Simulation summary

| Compound | System | Method | Remark | Result |
|---|---|---|---|---|
| SiClOCH<sub>3</sub> adsorbed on a Si-terminated ZrSi<sub>2</sub>(021) slab (axes c < a < b) | - | RPBE//rev-vdW-DF2 | the same calculation in rev-vdW-DF2 missed its lab check | formation energy against CH<sub>4</sub>(g), H<sub>2</sub>O(g), SiH<sub>4</sub>(g), HCl(g) and H<sub>2</sub>(g) -0.44 eV |
| WF6 adsorbed on amorphous Si3N4 with 4.3 F and 4.3 NH per nm² | coverage 0.86 per nm², intact | r²SCAN+rVV10 | not checked against measurements; one small patch, and a learned potential made the glass; the surface is metastable, as it has a lower form; at best metastable, as a reacted form is lower in r2SCAN+rVV10 | ΔE<sub>ads</sub> (negative means binding) -0.53 eV |
| amorphous In-Ga-O with In:Ga = 1:1 | O atom (bonded to 2 In and 1 Ga at 1.91 to 2.12 Å) (the higher in coupling of 2 such), defect-free, quenched sample 8 | HSE06 on r²SCAN geometries | such values missed their lab check; a learned potential made the glass; the sign means little, as η is near 1 | nuclear quadrupole coupling constant C_Q of ¹⁷O 4.15 MHz |
| amorphous In-Ga-O with In:Ga = 3:1 | O atom (bonded to 2 In and 1 Ga; 3.91 Å from the defect) at interstitial H (charge +1; as a hydroxyl; nearest metals In at 2.4 Å, In at 2.6 Å, In at 2.6 Å, In at 2.8 Å and In at 2.9 Å) | HSE06 on r²SCAN geometries | such values missed their lab check; a learned potential made the glass | nuclear quadrupole coupling constant C_Q of ¹⁷O 5.83 MHz |
| aqueous cleavage of the Ti-N bond of Ti(OOH)(OH)2-NHTi(OH)3 (a cluster model of titanium nitride in peroxide) by F⁻ | 3 further explicit waters, etchant at 1 mol/L, a path on which the metal first binds the new group | r²SCAN-D4/SMD//B3LYP-D4 | this method missed its lab check; the change with temperature is unreliable; the metal has fewer neighbors than in many solids, so may react far more easily than its film; the metal may hold too few waters; ωB97M-V's barriers on metals are below measured ones; forms with a further bridge, which can be much lower, were left out | log10 of the Eyring rate constant per bond (s⁻¹) at 80 °C and 1 M etchant 7.9 |
| pristine (111) facet of Rh | ordered monolayer of the sulfonic acid C4H10O3S (R-SO3H → RSO3* + ½ H2, R = butyl), 4.02 molecules per nm², 1 per cell | BEEF-vdW on rev-vdW-DF2 geometries | not checked against measurements | per-molecule reaction energy ΔE<sub>r</sub> (from the uncoated surface and gaseous reactant, ΔE<sub>r</sub> < 0 favorable) -0.95 eV; work function Φ of the uncoated substrate 5.35 eV |
| Cl-modified a-HfO<sub>2</sub> (O → 2 Cl, 2.5 per nm²), initially bare | recoil ejection of HfCl from the surface, kick along the outward normal to the group HfCl as a whole with ligands that it shared with its neighbours, which has 3 Hf-O, 3 Hf-Cl and 1 Cl-Hf bonds to the surface and whose Hf lies 3.63 Å below the highest atom, 1.19 nm² cell at 0 K, one trajectory after a recoil of 19.79 eV, the departing fragment being the kicked atoms with any ligands that hung on them, less any that have broken away | r²SCAN molecular dynamics | may be off, as the trajectory didn't conserve energy well; a learned potential made the glass | Δz of the departing fragment at 410.27 fs 6.52 Å; Δz of the departing fragment at 452.27 fs 7.03 Å; Δz of the departing fragment at 506.12 fs 7.51 Å |
| solid La(C5HMe4)3 (C5HMe4 has SMILES Cc1c(C)c(C)[cH-]c1C) | molecular crystal, space group R-3, 2 formula units per primitive cell, hypothetical packing copied from the Ce analogue | r²SCAN-D4//rev-vdW-DF2 | the same calculation in rev-vdW-DF2 missed its lab check on differences between like compounds | static sublimation energy without vibrational contributions 135.1 kJ/mol; molar enthalpy of sublimation at T = 298 K 131.2 kJ/mol; DFT-D4 dispersion term in the electronic sublimation energy 91.5 kJ/mol |